DFT results

Within DFT-r2SCAN, an interstitial Br atom (Br_i) in platinum (Fm-3m) (energetically preferred site, Br with 4 neighboring Pt) (remark: run without spin, though r2SCAN would give the crystal moments) is found to have a shortest bromine-platinum distance of 2.23 Å and a distance between the Br atom and the closest Pt site of the perfect lattice of 1.70 Å.